H-precovered Si(001)-(2×1), reaction site excepted, with one As atom in the subsurface directly under the site, reaction SiHCl3(g) → SiHCl2* + Cl* (dissociative adsorption) at the two atoms of one dimer (bare Si and bare Si), 2.36 nm² simulation cell | rev-vdW-DF2//r²SCAN+rVV10 (remark: not checked against measurements) | pre-reaction adsorption energy, negative when bound: -0.39 eV | energy of reaction, from isolated reactants to product: -1.54 eV
initially bare AlN(10-10), after adsorbing 4.3 HF per nm², 0.93 nm² cell | r²SCAN+rVV10 (remark: from a provisional projection) | mean ICOHP of the intact N–Al back bonds before modification, for surface N bonded to 1 H of the added atoms: -6.81 eV | post-modification mean ICOHP of surviving back bonds to Al at surface N bonded to 1 added H: -5.54 eV
h-boron nitride, B-site Mg | DD-RSH-CAM | shortest Mg–N bond length, q = +1: 1.96 Å | Mg displacement from the ideal lattice site, charge state +1: 1.27 Å | shortest Mg–N bond length, q = 0: 1.89 Å | Mg displacement from the ideal lattice site, charge state 0: 1.14 Å | shortest Mg–N bond length, q = -1: 1.86 Å | Mg displacement from the ideal lattice site, charge state -1: 1.02 Å
peracetic acid (PAA) oxidation of the Si–Si bond of the Si model cluster SiHF2–SiH3 in aqueous solution, microsolvated by 3 additional H2O, c(etchant) = 1 mol/L, oxidation in multiple steps | B3LYP-D4/C-PCM (remark: this method missed its lab check) | free energy difference at 25 °C between the two points that fix the ωB97M-V barrier (upper minus lower): 37.9 kJ mol⁻¹